Calculated properties

BiRh2Se2 (P21/m) / DFT-r2SCAN / average Bader volume of Bi: 23.9 Å^3 / average Bader volume of Rh: 16.7 Å^3 / average Bader volume of Se: 24.2 Å^3
Ge1 Ru2 Y2 (#15) / DFT-r2SCAN / average Bader volume of Y: 15.8 Å^3 / average Bader volume of Ru: 23.9 Å^3 / average Bader volume of Ge: 21.0 Å^3
H3 O8 P1 Rb2 Se1 (#7) / DFT-r2SCAN / average Bader volume of Rb: 26.6 Å^3 / average Bader volume of H: 1.3 Å^3 / average Bader volume of P: 2.9 Å^3 / average Bader volume of Se: 8.6 Å^3 / average Bader volume of O: 18.4 Å^3
Ca1 Cl2 Cu1 O2 Sr1 (#107) / r2SCAN+U / average Bader volume of Sr: 16.4 Å^3 / average Bader volume of Ca: 12.6 Å^3 / average Bader volume of Cu: 9.4 Å^3 / average Bader volume of O: 12.4 Å^3 / average Bader volume of Cl: 27.7 Å^3
Al1 Te8 Ti4 (#216) / r2SCAN+rVV10 / average Bader volume of Al: 8.9 Å^3 / average Bader volume of Ti: 11.5 Å^3 / average Bader volume of Te: 37.8 Å^3
K1 Sc1 Se5 U1 (#63) / r2SCAN+rVV10 / average Bader volume of K: 21.1 Å^3 / average Bader volume of Sc: 10.7 Å^3 / average Bader volume of U: 19.7 Å^3 / average Bader volume of Se: 32.0 Å^3
Cs2NiWS4 (Fddd) / r2SCAN+rVV10 / average Bader volume of Cs: 37.1 Å^3 / average Bader volume of Ni: 13.0 Å^3 / average Bader volume of W: 15.4 Å^3 / average Bader volume of S: 31.2 Å^3
Ag2 Ba1 Zn5 (#71) / DFT-r2SCAN / average Bader volume of Ba: 26.5 Å^3 / average Bader volume of Ag: 22.8 Å^3 / average Bader volume of Zn: 18.0 Å^3
Cl3 Cu1 F1 Rb2 (#38) / r2SCAN+U+rVV10 / average Bader volume of Rb: 26.3 Å^3 / average Bader volume of Cu: 14.9 Å^3 / average Bader volume of Cl: 31.9 Å^3 / average Bader volume of F: 16.5 Å^3
C₁₄H₁₆MnN₂O₆ (#14) / r2SCAN+rVV10 / average Bader volume of N: 14.2 Å^3 / average Bader volume of H: 5.1 Å^3 / average Bader volume of Mn: 10.0 Å^3 / average Bader volume of C: 9.3 Å^3 / average Bader volume of O: 16.9 Å^3
Ni1 O4 Pr2 (#139) / r2SCAN+U / average Bader volume of Pr: 17.0 Å^3 / average Bader volume of Ni: 7.7 Å^3 / average Bader volume of O: 12.6 Å^3
Hf2PdGe2 (C2/m) / DFT-r2SCAN / average Bader volume of Hf: 15.3 Å^3 / average Bader volume of Pd: 18.7 Å^3 / average Bader volume of Ge: 19.1 Å^3
Pd3 Pt4 Rh1 (#71) / DFT-r2SCAN / average Bader volume of Rh: 14.1 Å^3 / average Bader volume of Pd: 14.3 Å^3 / average Bader volume of Pt: 16.0 Å^3
Tl4US4 (C2/m) / r2SCAN+rVV10 / average Bader volume of Tl: 30.1 Å^3 / average Bader volume of U: 19.8 Å^3 / average Bader volume of S: 27.5 Å^3
Co2 Ge2 Tb1 (#139) / DFT-r2SCAN / average Bader volume of Tb: 16.5 Å^3 / average Bader volume of Co: 13.6 Å^3 / average Bader volume of Ge: 17.7 Å^3
Cu1 Nb1 Zr1 (#129) / DFT-r2SCAN / average Bader volume of Zr: 15.9 Å^3 / average Bader volume of Nb: 20.0 Å^3 / average Bader volume of Cu: 16.6 Å^3
CH₆N₆O (#14) / r2SCAN+rVV10 / average Bader volume of C: 4.3 Å^3 / average Bader volume of H: 2.7 Å^3 / average Bader volume of O: 15.9 Å^3 / average Bader volume of N: 12.5 Å^3
Ca6 In1 Mg1 (#139) / DFT-r2SCAN / average Bader volume of Ca: 29.1 Å^3 / average Bader volume of Mg: 52.9 Å^3 / average Bader volume of In: 61.6 Å^3
KSrMnO4 (P212121) / r2SCAN+U / average Bader volume of K: 18.2 Å^3 / average Bader volume of Sr: 16.6 Å^3 / average Bader volume of Mn: 7.5 Å^3 / average Bader volume of O: 15.9 Å^3
Cr1 Ge1 O1 S1 (#160) / r2SCAN+rVV10 / average Bader volume of Cr: 9.0 Å^3 / average Bader volume of Ge: 19.8 Å^3 / average Bader volume of O: 11.9 Å^3 / average Bader volume of S: 19.6 Å^3
Mn3FeNb8O24 (P2) / r2SCAN+U / average Bader volume of Mn: 9.7 Å^3 / average Bader volume of Fe: 9.5 Å^3 / average Bader volume of Nb: 9.3 Å^3 / average Bader volume of O: 12.9 Å^3
Ce1 La1 O2 Os2 P2 (#99) / DFT-r2SCAN / average Bader volume of La: 19.0 Å^3 / average Bader volume of Ce: 17.8 Å^3 / average Bader volume of Os: 18.4 Å^3 / average Bader volume of P: 18.1 Å^3 / average Bader volume of O: 12.9 Å^3
Cr1 Ni14 W1 (#123) / DFT-r2SCAN / average Bader volume of W: 13.2 Å^3 / average Bader volume of Cr: 9.6 Å^3 / average Bader volume of Ni: 10.9 Å^3
Co1 Ga3 Ge2 Y3 (#189) / DFT-r2SCAN / average Bader volume of Y: 15.6 Å^3 / average Bader volume of Co: 16.7 Å^3 / average Bader volume of Ga: 18.6 Å^3 / average Bader volume of Ge: 26.1 Å^3